DFT results

HSE06 run on Hf2TiRu3Al6 in Imm2 (remark: doubtful: it includes the strain energy of another functional's geometry) finished: mixing enthalpy with respect to F-43m TiRuAl2 and F-43m HfRuAl2 = -2.523 meV/atom